Ta2TiVC4 (C2/m), (010) surface, 7.7 Å film
functional: PET-OMAD-S (machine-learned potential)
surface energy per unit area: 3.59 J/m^2

rock-salt TiN (Fm-3m), (001) surface, 10.5 Å film
functional: PET-MAD-S 1.6 (machine-learned potential)
surface energy per unit area: 1.32 J/m^2

wurtzite AlP (P63mc), (10-10) surface, 10.0 Å film
functional: PET-MAD-S 1.6 (machine-learned potential)
surface energy per unit area: 0.89 J/m^2

rock-salt lutetium nitride, (001) surface plane, 9.4 Å film
functional: TPSS
remark: doubtful: it includes the strain energy of another functional's geometry
surface energy per unit area: 1.23 J/m^2

PdNiSi2 (Pmm2), (110) surface, 9.1 Å film
functional: DFT (PBEsol)
surface energy per unit area: 1.01 J/m^2

Ba5P4 (Pnma), (100) surface, 8.3 Å film
functional: DFT (PBEsol)
surface energy per unit area: 0.53 J/m^2

Al2InAs3 (I-4m2, No. 119), (100) surface plane, 8.2 Å film
functional: PBE+D3(BJ)
remark: doubtful: it includes the strain energy of another functional's geometry
surface energy per unit area: 0.85 J/m^2

Ni (Fm-3m), (111) surface, 4.0 Å film
functional: DFT (r2SCAN)
remark: doubtful: it includes the strain energy of another functional's geometry
surface energy per unit area: 2.11 J/m^2
measured: Ni (Fm-3m): mean surface energy 1.82 J/m²

ordered MgS0.5Se0.5 (R-3m, No. 166), (11-20) surface plane, 9.4 Å film
functional: MACE-MPA-0 (machine-learned potential)
surface energy per unit area: 0.68 J/m^2

hexagonal cesium cadmium bromide, (10-10) surface plane, 13.2 Å film
functional: revTPSS
remark: doubtful: it includes the strain energy of another functional's geometry
surface energy per unit area: 0.06 J/m^2

In2BAs3 (P3m1, No. 156), (11-20) surface plane, 4.1 Å film
functional: DFT (PBE)
surface energy per unit area: 0.14 J/m^2

In3P2As (P3m1, No. 156), (11-20) surface plane, 6.3 Å film
functional: DFT-LDA
surface energy per unit area: 0.76 J/m^2

Bi2O2Te (bismuth oxytelluride) (I4/mmm, No. 139), (101) surface plane, 3.8 Å film
functional: DFT (r2SCAN)
surface energy per unit area: 0.39 J/m^2

InNbO4 (indium niobate) (P2/c, No. 13), (001) surface plane, 7.8 Å film
functional: SevenNet-l3i5+D3(BJ) (machine-learned potential)
surface energy per unit area: 1.43 J/m^2

AlVO3 (R-3, No. 148), (0001) surface plane, 9.1 Å film
functional: PET-OMat-S (machine-learned potential)
surface energy per unit area: 1.36 J/m^2

RbSbF6 (rubidium hexafluoroantimonate) (R-3, No. 148), (11-20) surface plane, 15.5 Å film
functional: DFT (r2SCAN)
surface energy per unit area: 0.12 J/m^2

wurtzite GaAs (P63mc), (10-10) surface, 13.7 Å film
functional: RPBE+D3
remark: doubtful: it includes the strain energy of another functional's geometry
surface energy per unit area: 0.71 J/m^2
measured: GaAs (F-43m): surface energy 0.73 J/m² (single crystal, (110) face, indentation bend fracture)

ordered Sc0.5In0.5N (P4/mmm, No. 123), (110) surface plane, 4.5 Å film
functional: DFT (PBEsol)
surface energy per unit area: 1.03 J/m^2

TaZrC2 (P4/mmm, No. 123), (110) surface plane, 4.6 Å film
functional: PET-MAD-S 1.6 (machine-learned potential)
surface energy per unit area: 1.80 J/m^2

In3P2Sb (I-4m2, No. 119), (100) surface plane, 10.8 Å film
functional: DFT (PBE)
remark: doubtful: it includes the strain energy of another functional's geometry
surface energy per unit area: 0.49 J/m^2

NiRuSi2 (P21, No. 4), (001) surface plane, 13.7 Å film
functional: DFT (PBE)
remark: doubtful: it includes the strain energy of another functional's geometry
surface energy per unit area: 1.80 J/m^2

NiSi2 (Fm-3m), (110) surface, 3.8 Å film
functional: DFT (r2SCAN)
remark: doubtful: it includes the strain energy of another functional's geometry
surface energy per unit area: 1.39 J/m^2

CrMnTe2 (P4/mmm), (110) surface, 5.7 Å film
functional: PET-OMat-S (machine-learned potential)
surface energy per unit area: 0.25 J/m^2

ordered Hf0.5Zr0.5H2 (C2/m, No. 12), (010) surface plane, 5.3 Å film
functional: r2SCAN+rVV10
remark: doubtful: it includes the strain energy of another functional's geometry
surface energy per unit area: 2.12 J/m^2